Simulation summary

NaYP2O7 (P2_1), P-site Sb (SbP) (site 1 of 2), 1 in 8
functional: hybrid DFT (HSE06)
a: 7.147 Å
b lattice parameter: 5.478 Å
unit cell dimension c: 8.794 Å
⟨d_NN⟩ (dopant site, 4-fold coordination): 1.858 Å
volumetric strain based on volume per atom: 3.177 %